Calculated properties

| crystal | case | method | remark | ¹⁷⁷Hf Fermi contact hyperfine interaction [MHz] | axial hyperfine constant b of hafnium-177 with A∥ = a + 2b [MHz] |
|---|---|---|---|---|---|
| m-HfO2 | oxygen vacancy paired with hydrogen in an interstitial position, charge -2, spin 1/2, on the O site with 4 Hf at a mean 2.20 Å, about C1 symmetry, nucleus: Hf with 1 H at 1.96 Å and 6 O at 2.10 to 2.31 Å, 3.22 Å from the atom with the most spin | DD-PBE0 on HSE06 geometries | hardly checked against measurements for such a metal; the orbital term is left out, and may be large; the isotropic part lacks core polarization | 11.1 | 5.61 |